We ran DFT (r2SCAN) on Nb1 Ta1 V3 (space group Cm, no. 8) and found that its average distance from Nb to its 8 nearest neighbors is 2.752 Å and its average distance from V to its 8 nearest neighbors is 2.677 Å.
When TaNb2V2 (space group Cmcm) is calculated with DFT (PBEsol), the average distance from Nb to its 8 nearest neighbors is 2.746 Å.
We ran DFT (PBEsol) on Hf1 Nb2 Rh6 Zn3 (space group Immm, no. 71) and found that its average distance from Nb to its 8 nearest neighbors is 2.649 Å.
When TaNb2Co6Ga3 (space group Immm) is calculated with DFT (r2SCAN), the average distance from Nb to its 8 nearest neighbors is 2.566 Å.